{"compound": "hexagonal InGaO3", "space_group": "P63/mmc", "system": "Sc substituting for Ga, 1 in 6", "measured": "undoped InGaO3 (β-Ga2O3 type, C2/m): band gap = 3.3 eV (approximate)", "method": "evGW0@r2SCAN", "calculated widest gap near the Fermi level [eV]": 3.737, "calculated gap between filled and empty levels [eV]": 3.737}
{"compound": "tetragonal In2AlAs2Sb(100) slab", "space_group": "I-4m2, tetragonal", "system": "10.8 Å film", "method": "HSE", "electron affinity [eV]": 3.98}
{"compound": "tetragonal cesium monouranate", "space_group": "I4/mmm, tetragonal", "system": "vanadium on the U site, 1 in 5", "method": "GGA-PBEsol", "net spin moment of the cell [μB]": 0.913, "largest spin moment on one atom [μB]": 0.086}
{"compound": "monoclinic AsP3Se6", "space_group": "Cm, monoclinic", "method": "rev-vdW-DF2", "hole mass (harmonic mean over directions) [m_e]": 0.344}